When monoclinic W<sub>2</sub>Cr [C2/m] is calculated with RPA@r2SCAN, the ΔH<sub>f</sub> is 0.1 eV per atom.